DFT results

According to vdW-DF-cx, Ca₃AsSb (space group Pmm2, #25) (+2% equibiaxial strain in (001)) has an electron band mass of 0.28 m_e.
At the HSE06@PBE level, hexagonal CdSe ([0001] axis strained uniaxially by +0.5%) shows a computed VBM–CBM gap of 1.3 eV. When unstrained CdSe (hexagonal, P63mc) is measured, the band gap is 1.74 eV.
At the DFT (PBEsol) level, Ni2AuAg (space group C2/m) (spins alternating (100) planes) shows an electronic DOS in a window of about ±0.4 eV centered on the Fermi energy of 1.085 states/eV per atom, a highest spin magnetic moment among all atomic sites of 0.347 μB and an E − E(FM start) of -0.34 meV per Ni atom.
At the DFT (PBE) level, zinc-blende GaAs (space group F-43m, #216) shows a formation energy from the elements of -0.4 eV/atom. Measurements on it find a formation enthalpy of -17.7 kcal/mol (298 K).